Calculated properties

- triclinic GeO₇SiSnTi (P1): PBEsol shear sound speed (polycrystalline) 3.482 km s⁻¹, Debye temperature ΘD from the average sound velocity 501.8 K
- NaLa2TaS2O4 (P1): PBEsol shear sound speed (polycrystalline) 2.437 km s⁻¹, Debye temperature ΘD from the average sound velocity 309.9 K
- tetragonal AlGa₄Sb₅ (I4̄): PBEsol shear sound speed (polycrystalline) 2.415 km s⁻¹, Debye temperature ΘD from the average sound velocity 261.0 K
- CoNiCu (P4mm): PBEsol shear sound speed (polycrystalline) 3.075 km s⁻¹, Debye temperature ΘD from the average sound velocity 464.8 K
- monoclinic Ge₂Sc₆Se₃Si (C2/m): PET-OMat-S (machine-learned potential) shear sound speed (polycrystalline) 3.051 km s⁻¹, Debye temperature ΘD from the average sound velocity 366.4 K
- cubic Ge₃Pt₄SiTi₄ (P4̄3m): PBEsol shear sound speed (polycrystalline) 2.603 km s⁻¹, Debye temperature ΘD from the average sound velocity 337.2 K
- SnPb3Ge4Si4 (P1): MACE-MPA-0 (machine-learned potential) shear sound speed (polycrystalline) 1.705 km s⁻¹, Debye temperature ΘD from the average sound velocity 190.1 K
- orthorhombic LuMoN₃ (Cmcm): PBEsol shear sound speed (polycrystalline) 3.030 km s⁻¹, Debye temperature ΘD from the average sound velocity 431.7 K
- monoclinic GePb₃Sc₄ (Cm): PET-OMAD-S (machine-learned potential) shear sound speed (polycrystalline) 1.879 km s⁻¹, Debye temperature ΘD from the average sound velocity 220.2 K
- monoclinic Cd₂Mg₂SSe₅Sn₂ (Cm): PET-OMat-S (machine-learned potential) shear sound speed (polycrystalline) 2.110 km s⁻¹, Debye temperature ΘD from the average sound velocity 244.2 K
- Cs2BaSn2Te4 (C2/m): PBEsol shear sound speed (polycrystalline) 1.352 km s⁻¹, Debye temperature ΘD from the average sound velocity 130.2 K
- monoclinic Ag₂AsK₂PRb₂ (Pm): PET-MAD-S 1.6 (machine-learned potential) shear sound speed (polycrystalline) 1.689 km s⁻¹, Debye temperature ΘD from the average sound velocity 179.5 K